First-principles data

| crystal | symmetry | case | theory | remark | result |
|---|---|---|---|---|---|
| tetragonal SrSc₂HfO₆ | P4/mmm, #123 | - | PBEsol | doubtful | directionally averaged hole effective mass (harmonic mean) 0.979 m0 |
| orthorhombic SrO₂ | Pnma, #62 | +1.6% (001) biaxial strain | PBEsol | - | reflectivity at 589 nm 8.000 %; optical constant n at 589 nm 1.789; imaginary refractive index (589 nm) 0.000; optical constant n at 193 nm 2.126; imaginary refractive index (193 nm) 0.255 |
| monoclinic ordered Sc₄Pt₂CuZn₀.₅Cd₀.₅ | P2/m, #10 | (001) plane strained biaxially by -2.4%, remaining dimensions unchanged | r2SCAN+SOC | - | density of states within about 0.4 eV of the Fermi energy 0.546 states/eV per atom |
| cubic Fe₃Cu | Pm3̄m, #221 | - | PBEsol | - | minimum optical phonon frequency ω_min at the Γ point (imaginary modes negative) 214.6 cm⁻¹ |
| cubic Ag₇Cu | Fm3̄m, #225 | - | GFN1-xTB (tight binding) | - | shear modulus (VRH average) 22.91 GPa; VRH-averaged elastic modulus E 64.23 GPa; c11 128.4 GPa; c12 99.02 GPa; c44 30.85 GPa; Poisson's ratio ν_H in the Hill approximation 0.402 |
| tetragonal ScMn₂Al₅ | I4/mmm, #139 | - | PBEsol | - | atomic volume 14.9 Å³/atom |
| trigonal Ru₂CoCu₅ | P3m1, #156 | - | PET-OMat-S (machine-learned potential) | - | shear modulus (VRH average) 69.49 GPa; VRH-averaged elastic modulus E 183.5 GPa; c11 289.5 GPa; c12 140.4 GPa; c13 99.62 GPa; c33 279.1 GPa |
| orthorhombic Ti₂Cu₃Ga | Cmmm, #65 | - | HSE06 | - | calculated band gap 0.00 eV |
| triclinic CuScBrI₃ | P1, #1 | - | r2SCAN0+SOC | - | calculated direct gap E_g,dir 4.537 eV |
| trigonal WMo₄Ni | P3m1, #156 | - | SevenNet-0 (machine-learned potential) | without LO-TO splitting | maximum zone-center phonon frequency (no LO-TO splitting) 220 cm⁻¹ |
| rhombohedral Rh₄NiSi₂ | R3̄m, #166 | - | MACE-MPA-0 (machine-learned potential) | - | c44 97.75 GPa; Poisson's ratio ν_H in the Hill approximation 0.338; longitudinal wave velocity of the polycrystalline aggregate 5.962 km/s; aggregate shear-wave velocity V_S 2.948 km/s; Debye characteristic temperature from elastic data 413.5 K |
| hexagonal FeMg₆Ge₂ | P6̄2m, #189 | -4.5% (112̄0) biaxial strain | BEEF-vdW | - | magnetic moment 0.18 Bohr magnetons per atom |
| tetragonal Ni₉ZnBi₂ | P4/mmm, #123 | - | r2SCAN-L | - | magnetic moment 0.06 Bohr magnetons per atom |
| cubic AgBaCoH₆ | F4̄3m, #216 | - | r2SCAN | doubtful | directionally averaged hole effective mass (harmonic mean) 4.394 m0 |
| Z phase (NbCrN) | - | +1% axial strain in the [110] direction | LDA | - | density of states within about 0.2 eV of the Fermi energy 0.389 states/eV per atom |
| rhombohedral TaNb₂Co₈Al | R3m, #160 | non-spin-polarized | r2SCAN | doubtful: it includes the strain energy of another functional's geometry | E − E(FM start) 78.64 meV per Co atom |